First-principles data

compound	system	functional	remark	shortest bond from adsorbate Ru to surface Ti [Å]	shortest bond from adsorbate O to surface Ti [Å]	largest change in Ru–O bond distance upon adsorption [Å]
RuO4 on the unpassivated, Ti-terminated (111) surface of TiN	coverage 1.08 per nm², intact	r2SCAN+rVV10	partly dissociated, with a bond stretched by over 18%; may include a change of the slab's magnetic state; the slab's magnetism is unchecked; the slab's magnetism is probably much exaggerated; at best metastable, as a reacted form is lower in r2SCAN+rVV10	2.64	1.88	0.450